* In$_6$S$_4$Se$_2$Te$_3$ in Cm: HSE06+D3(BJ) calculated band gap 0.46 eV